First-principles data

2H-WS₂, vacancy-H pair (V_{W}–Hᵢ), 2H polytype, at the measured lattice, charge -1, Cs symmetry, local vibrational mode: the highest of 3, mainly a stretch of S-H by r²SCAN (remark: the ground state's spin is unsure) => ν_anh(0→1) of the uncoupled mode 2444 cm^-1, ν_anh(0→2) 4764 cm^-1, anharmonically corrected fundamental band position after H-to-D exchange 1779 cm^-1, frequency ratio r = ω_H/ω_D including anharmonicity 1.374, relative anharmonic shift from the harmonic wavenumber -4.8 %